GGA-PBEsol run on CaSnF6 (Fm-3m), pressurized to 4 GPa finished: ε(0) = 4.9
GGA-PBEsol run on Ga4SiO8 (C2/m), +3% (001) biaxial strain finished: average volume per atom = 10.9 Å3/atom
r²SCAN run on Ca8SnGeP2 (I4/mmm), pressurized to 3 GPa (remark: without LO-TO splitting) finished: highest-frequency Γ mode without LO–TO splitting = 249 cm-1
HSE run on Ba5In (P4/mmm), -1.2% (100) biaxial strain (remark: without LO-TO splitting) finished: highest-frequency Γ mode without LO–TO splitting = 82 cm-1